When hexagonal PdGaO2 [#194] is calculated with HSE06 hybrid DFT (remark: doubtful: it includes the strain energy of another functional's geometry), the E_form is -1.4 eV/atom.

We ran rSCAN on tetragonal GeSi3 [#115] (+0.75% biaxial strain in the (001) plane) and found that its V/N is 21 Å^3/atom.

We ran r2SCAN meta-GGA on orthorhombic MgHg2S3 [#71] and found that its near-Fermi-level density of states (DOS, window half-width ≈ 0.2 eV) is 0.231 states/eV per atom.

We ran DFT-LDA on PdGaTe4 [P-1] and found that its calculated Eg is 0.0 eV.

When cubic Cs2KLuCl6 [#225] is calculated with optB88-vdW, the E_form is -2.5 eV/atom.

We ran DFT (PBEsol) on trigonal CaNi2InZn2 [#164] and found that its V/N is 17 Å^3/atom.

We ran r2SCAN meta-GGA on tetragonal CaSnAs2 [#122] (remark: doubtful) and found that its εs is 15.

We ran TASK on K4AuBr2Cl [P2/m] and found that its effective mass of electrons is 0.79 m_0.

When ScPdAs [F-43m] is calculated with EV93 (remark: doubtful), the orientationally averaged electronic relative permittivity εr,∞ is 17.62 and the isotropically averaged refractive index n(λ → ∞) is 4.198.

We ran r2SCAN meta-GGA on orthorhombic BeCd2Te3 [#36] (remark: without LO-TO splitting) and found that its highest-frequency Γ mode without LO–TO splitting is 434 cm-1.

We ran PET-OMAD-S (machine-learned potential) on orthorhombic Sr3CaAu4Sb4 [#42] and found that its E_form is -0.8 eV/atom.

We ran vdW-DF-cx on tetragonal MgZn2S3 [#119] (+1.5% shear strain between [001] and [110]) and found that its strain energy per atom is 0.488 meV atom⁻¹ and its shearing stress (τ) is 0.528 GPa.